Calculated properties

DD-r²SCAN gives the vacancy–N complex (Vac_O–N_O) in β-Ga₂O₃ (O sites: CN = 4 to Ga, d_avg = 2.01 Å, and CN = 4 to Ga, d_avg = 2.01 Å, M = 1 μB (q = +2), 0 μB (q = +1), metastable at q = +2) (remark: the host also self-traps holes; such values missed their lab check) a vertical emission energy if radiative (hole capture at charge +1) of 0.35 eV and a vertical photoionization energy (hole release from charge +2) of 3.56 eV. DFT (r2SCAN) predicts that an O atom (bonded to 2 In and 1 Ga at 1.86 to 2.10 Å) in amorphous In-Ga-Zn oxide (In:Ga:Zn = 2:1:2) (defect-free, quenched sample 7) (remark: such values missed their lab check; a learned potential made the glass) has a quadrupole coupling C_Q of ¹⁷O of 6.06 MHz and a field-gradient asymmetry η of 0.36. transition-state theory on rev-vdW-DF2//r²SCAN+rVV10 predicts that the etch step (*O)3SiF + HF(g) + HF(g) → (*O)2SiF2 + *OH + HF(g) (HF breaking the Si-O back bond, with a second HF as the proton's relay; once the site has reacted with 1 HF) on α-quartz SiO₂(0001), fully dehydroxylated, Si–O–Si bridged (periodic slab with a lateral area of 1.44 nm²) (remark: r2SCAN+rVV10 missed its lab check on barriers; the products lie above the transition state) has a log10 of the rate constant of crossing the barrier in s⁻¹ (from the adsorbed state, 25 °C) of 0.8, a log10 of the rate constant of crossing the barrier in s⁻¹ (from the adsorbed state, 250 °C) of 5.2 and a log10 of the rate constant of crossing the barrier in s⁻¹ (from the adsorbed state, 600 °C) of 7.4. r²SCAN+rVV10 predicts that a single Pt adatom on Cu(110) (remark: this method missed its lab check on metal adatoms) has an adsorption energy from the free atom (negative if bound) of -5.841 eV. DFT (r2SCAN) predicts that oxygen vacancy (V_O) close to the interface between amorphous La₂O₃ and amorphous HfO₂ (5.4 Å from interface 1 in a-HfO₂, coordinated by 3 Hf) (remark: one site in one model; a metastable level in HSE06; the glass itself may hold the carrier; not converged with the cell's size; the same calculation in HSE06 missed its lab check) has a transition level above valence band of amorphous La2O3 (+1/0) of 2.93 eV. HSE06 on r²SCAN geometries predicts that an O atom (bonded to 2 Ga and 1 Zn; 3.28 Å from the defect) at an O vacancy holding one H (charge -1; as H on metal; the missing O was bonded to 2 Ga and 2 Zn; nearest metals Ga at 1.7 Å, Zn at 2.1 Å, Ga at 2.3 Å, Zn at 2.4 Å and Zn at 2.8 Å) in amorphous gallium-zinc oxide (1:1 Ga:Zn) (remark: such values missed their lab check; a learned potential made the glass; it may ionize in a larger cell; metals trap two of the electrons) has a quadrupole coupling C_Q of ¹⁷O of 4.61 MHz. dielectric-dependent r²SCAN hybrid on r²SCAN geometries predicts that nickel interstitial at the As-core Lomer edge dislocation in GaAs [F4̄3m, No. 216] (Burgers vector 1/2⟨110⟩, line along ⟨110⟩, glide plane (001), core structure: 5/7 ring, one defect per 16.0 Å of line) (remark: the same calculation in r2SCAN missed its lab check in Si; the crystal between the cell's cores is strongly sheared) has a binding energy to the dislocation (positive if they attract, charge 0) of 0.64 eV. RPBE//r²SCAN+rVV10 predicts that the reaction O-H* + SiH3(NiPr2) → O-SiH3* + HNiPr2 (first ligand exchange) on hydroxylated monoclinic HfO₂(1̄11) with 2.3 terminal OH, 2.3 bridging OH and 2.3 H₂O per nm² (1.31 nm² slab cell) (remark: r2SCAN+rVV10 missed its lab check on barriers; a higher saddle may lie on the way; the by-product is still bonded) has a reverse barrier (from the adsorbed products) of 0.97 eV. DFT (r2SCAN) predicts that the Y–Sc complex (Y_Al–Sc_Al) in AlN (charge state 0) (remark: such values missed their lab check, which had only other elements) has an initial-state Al 2p binding-energy shift from the perfect crystal (one atom 2.8 Å from the defect's centre) of -0.17 eV, an initial-state Al 2p binding-energy shift from the perfect crystal (one atom 3.7 Å from the defect's centre) of 0.24 eV, an initial-state Al 2p binding-energy shift from the perfect crystal (mean over 2 atoms 4.1 Å from the defect's centre) of -0.11 eV, an initial-state Al 2p binding-energy shift from the perfect crystal (mean over 2 atoms 4.4 Å from the defect's centre) of 0.00 eV and an initial-state Al 2p binding-energy shift from the perfect crystal (one atom 6.1 Å from the defect's centre) of 0.29 eV. RPBE//rev-vdW-DF2 gives CCCH₂O* dissociation to CH₂CC* + O* at the (100) surface of iridium an activation barrier from the adsorbed reactant of 0.77 eV. r²SCAN + transition-state theory gives O-site Cl in amorphous In-Ga mixed oxide ([In]:[Ga] = 1:1) (site average) (remark: a learned potential made the glass; not checked against measurements; a lower hop is often missed; one hop doesn't show how mobile it is) a log10 of the lowest-barrier hop's rate per second (charge +1, Cl moves to another place, at 100 °C) of -13.0, a log10 of the lowest-barrier hop's rate per second (charge +1, Cl moves to another place, at 250 °C) of -5.7 and a log10 of the lowest-barrier hop's rate per second (charge +1, Cl moves to another place, at 400 °C) of -1.6. ωB97X-D3(BJ) gives the transition state of the gas-phase protolysis In(CH3)3 + (CH3)2NNH2 → In(CH3N(CH3)NH)(CH3)2 + CH4 (singlet path) a In-C distance (breaking bond) of 2.46 Å, a In-C Mayer bond order (breaking bond) of 0.49, a H-N distance (breaking bond) of 1.33 Å, a H-N Mayer bond order (breaking bond) of 0.39, a In-N distance (forming bond) of 2.21 Å and a In-N Mayer bond order (forming bond) of 0.47. RPBE on r²SCAN geometries gives substitutional sodium on an molybdenum site in a-MoN (site average) (remark: not checked against measurements; a learned potential made the glass) a substitution energy (against bulk Na and bulk Mo) of 1.19 eV. rev-vdW-DF2 on r²SCAN+rVV10 geometries predicts that the reaction Zn-O + H2 → Zn-H + H-O of one molecule with one Zn-O bond in amorphous InGaZnO4 (lowest found in a search over such bonds) (remark: the same calculation in r2SCAN+rVV10 missed its lab check on reaction energies; a learned potential made the glass; the search is unsure in glasses with a metal; reducing the cations instead may be far more favourable; includes a lasting rearrangement of the glass) has a reaction energy (from the free gas and the empty glass, negative if favourable) of -0.25 eV. DFT (r2SCAN) gives Pd impurity in Ni₂Si [Pnma, No. 62] (chemical potentials bounded by the elemental phases or spontaneous vacancy formation, competing compounds not considered) (remark: not checked against measurements; this route is in doubt) an equilibrium activation energy of diffusion as an interstitial, from its most stable site (Ni-rich) of 4.33 eV and an equilibrium activation energy of diffusion as an interstitial, from its most stable site (Si-rich) of 5.12 eV. ωB97M-V/C-PCM//B3LYP-D4 predicts that the aqueous cleavage of the Ge-O bond of GeH(SiH3)2-OH (a cluster model of SiGe) by HF with H3O⁺ (3 further explicit waters, etchant at 1 mol/L, its parts already together, associative path) (remark: this method missed its lab check; rough, as its top isn't a saddle) has a Gibbs energy barrier at 25 °C (largest rise from the reactants or any minimum reached first) of 16.7 kJ/mol and a log10 of the Eyring rate per bond in s⁻¹ (25 °C, 1 mol/L of preassociated etchant) of 9.9.